Computed values

optB88-vdW//rev-vdW-DF2 gives the (310) surface of CoSi (space group P213) (outer planes as cut: Co/Si/Si/Co at depths of 0.0/0.1/0.3/0.5 Å) (remark: not checked against measurements) an E$_{surf}$ of 2.05 J/m^2.
r²SCAN+rVV10 predicts that (2×1)-reconstructed Si(100) carrying one H on every dimer atom and 3.4 adsorbed HF/nm² (A = 1.18 nm² per surface cell) (remark: a rebuilt layer, which a real surface needn't reach; from a provisional projection) has an arithmetic mean of the F-Si ICOHP over added F atoms bonded to 1 Si of -8.52 eV and an avg. F-Si bond order from ICOBI, added F on 1 Si of 0.67.
PBE0-D3(BJ) gives the gas-phase reaction Sn(C5Me5)2 → Sn(C5Me5) + C5Me5 (remark: not checked against measurements) a bond strength as the dissociation enthalpy at T = 298 K of 229.9 kJ mol⁻¹ and a molar reaction entropy Δ_rS_m at 298 K and 1 bar of 210 J/(mol K).
RPBE//r²SCAN+rVV10 predicts that an inhibitor layer of butanal (bound by butanal → C4H7O* + ½ H2) on bare Mo(110) slab (slab cell with a surface area of 1.54 nm²) (remark: r2SCAN+rVV10 missed its lab check on layers' densities and losses) has a saturation uptake per unit area, until sites run out or further molecules gain over 1.9 eV less than the first of 5.2 molecules per nm².
ωB97X-D3(BJ) gives gaseous SnMe(OMe)3 (name: trimethoxo(methyl)tin) a ZPVE of 4.416 eV.
CCSD(T)//ωB97X-D3(BJ) gives the removal of one hydrogen atom from an isolated CH$_{2}$Br$_{2}$ molecule to leave CHBr$_{2}$ (remark: not checked against measurements) a ΔE$_{diss}$(0 K) of 4.12 eV.
Measurements on AlSb (zinc-blende, F-43m) find a defect level below the conduction band of 146.5 meV, or 0.1465 eV (single crystal, for S, 10 K, donor, substitutional on Sb site; optical transition plus effective-mass 2P± binding energy, infrared absorption). HSE06 hybrid DFT gives S on the Sb site in zinc-blende AlSb (remark: spin-orbit coupling matters here, and is left out; this method missed its lab check) an E(1+/0) - E$_{VBM}$ of 1.50 eV and an E$_{CBM}$ - E(1+/0) of 0.26 eV.
transition-state theory on RPBE gives an individual Pd atom on the (111) surface of Ni (remark: the same calculation in r2SCAN+rVV10 missed its lab check on barriers; only a scale, as the barrier is under 3 kT) a hopping rate per path in the easiest direction at 25 °C of 1e+11 s⁻¹, a hopping rate per path in the easiest direction at 100 °C of 1.7e+11 s⁻¹, a hopping rate per path in the easiest direction at 250 °C of 3.2e+11 s⁻¹ and a hopping rate per path in the easiest direction at 400 °C of 4.6e+11 s⁻¹.